DFT results

* Si2Cl6 adsorption on fluorinated β-Ga2O3(010) (2.9 F_t and 8.7 F_br per nm²), coverage 0.73 per nm², intact: r2SCAN+rVV10 (remark: the surface is metastable, as it has a lower form) shortest bond from adsorbate Cl to surface Ga 2.42 Å, shortest bond from adsorbate Si to surface F 1.76 Å, largest change in Si-Cl bond length on adsorption 0.197 Å, largest change in Si-Si bond length on adsorption 0.025 Å